Computed values

We ran DD-RSH-CAM on Cu on Cd's site in stannite Cu2CdSnS4 (space group I-42m) and found that its E(−/0) - E_VBM is 1.05 eV and its E_CBM - E(−/0) is 0.64 eV. When La2CoIr4P3 (space group P-4m2) is calculated with r2SCAN with spin–orbit coupling, the orbital moment of La for c-axis magnetisation is -0.008 Bohr magnetons, the m_L(La) with spins along the a direction is -0.004 Bohr magnetons and the m_L(Co) with spins along the a direction is 0.071 Bohr magnetons. We ran HSE06 with spin–orbit coupling on holes in C8H7CuO2S (space group Pc) and found that its thermopower at 300 K for a doping level of 1e+18 cm⁻³ is 490 μV/K, its thermopower at 300 K for a doping level of 1e+19 cm⁻³ is 291 μV/K and its thermopower at 300 K for a doping level of 1e+20 cm⁻³ is 98 μV/K. When the cubic RuSi(100)/trigonal BaMg2Bi2(10-11) heterointerface is calculated with r2SCAN+rVV10 with HSE06 band edges (remark: this method missed its lab check), the valence band lineup (RuSi measured from BaMg2Bi2) is -0.57 eV. We ran r2SCAN with spin–orbit coupling on YCuS2 (space group P2_12_12_1) (remark: The undoped crystal's own electrons and holes change the coefficient by 10 μV/K or more up to 10¹⁸ per cm³ at 900 K, and the second set's often at heavier doping and lower temperature too. Those values hang on the gap, and on giving electrons and holes the same relaxation time. r2SCAN usually makes a gap too narrow. HSE06 gives these bands a gap of 2.10 eV) and found that its undoped electrical conductivity over relaxation time along the a axis at 600 K is 2e-05 ×10¹⁸ per Ω m s, its intrinsic σ/τ along b at 600 K is 1.3e-05 ×10¹⁸ per Ω m s and its undoped electrical conductivity over relaxation time along the c axis at 600 K is 8.5e-06 ×10¹⁸ per Ω m s. We ran r2SCAN+rVV10 on Sr8IrPd2 (space group C2/m) and found that its EFG V_zz (Ir) is 3.92 ×10²¹ V/m², its quadrupole asymmetry parameter for iridium is 0.85, its Ir NQCC (absolute value) is 77.4 MHz and its highest-frequency Ir NQR line is 43.1 MHz. We ran r2SCAN with spin–orbit coupling on FeCo2Pt3 (space group Cmmm) and found that its orbital moment of Fe for c-axis magnetisation is 0.071 Bohr magnetons and its m_L(Fe) with spins along the a direction is 0.076 Bohr magnetons. When the 193Ir nuclear gamma resonance (NGR) spectrum of Fe2IrPt9 (space group P4/mmm) is calculated with r²SCAN, the Mössbauer quadrupole splitting of iridium is 0.75 mm/s, the EFG V_zz (Ir) is 4.87 ×10²¹ V/m² and the quadrupole asymmetry parameter for iridium is 0.01.